We ran r2SCAN molecular dynamics on the carbon recoil atom in SiC (silicon carbide) (F-43m, cubic) (27.1 eV PKA bonded to 4 Si, 184-atom supercell, 0 K, recoil along [0.75 0.4 1], 54° from the direction to a bonded neighbor, impact parameter 1.0 Å relative to the C atom 2.9 Å ahead, single trajectory) and found that its number of vacant C sites left is 1, its number of vacant Si sites left is 0.00, its number of atoms left out of place (interstitial, shifted or on another element's site) is 2, its number of atoms that took a like atom's site is 0.00 and its final distance of the struck atom from its site is 5.6 Å.

We ran r2SCAN on a Ga atom (bonded to 4 O at 1.82 to 1.88 Å) in amorphous In-Ga-Zn oxide (In:Ga:Zn = 2:2:1) (defect-free, quenched sample 2) (remark: such values missed their lab check; a learned potential made the glass) and found that its quadrupole coupling C_Q of ⁷¹Ga is -13.8 MHz and its field-gradient asymmetry η is 0.51.

When an O atom (bonded to 1 In, 1 Ga and 1 Zn; to 1 In, 1 Ga and 2 Zn without the defect; 2.41 Å from the defect) at an O vacancy holding one H (charge -1; as H on metal; the missing O was bonded to 1 In, 1 Ga and 2 Zn; nearest metals Ga at 1.7 Å, Zn at 1.9 Å, In at 2.4 Å, Zn at 2.5 Å and Ga at 3.5 Å) in amorphous InGaZnO4 generated with a cooling rate of 3 K/ps is calculated with r2SCAN (remark: not checked against measurements; a learned potential made the glass; it may ionize in a larger cell; metals trap two of the electrons, and in HSE06 such forms are almost never as stable as charge +1; without the cell's charged background, about 0.2 eV higher per unit of positive charge; with the core hole its sign may differ), the initial-state O 1s binding-energy shift (relative to its element's mean in the defect-free film) is -0.78 eV and the initial-state O 1s binding-energy shift (relative to the same atom without the defect) is 0.13 eV.

When adsorbed CHC on Si-terminated PtSi(011), with lattice axes ordered b < a < c (surface cell area 1.58 nm²) is calculated with rev-vdW-DF2 (remark: the surface itself rearranges; at best metastable in rev-vdW-DF2; a forced packing, past saturation), the work function (11.4 per nm²) is 3.04 eV and the mean Bader charge per adsorbate (11.4 per nm²) is -0.75 e.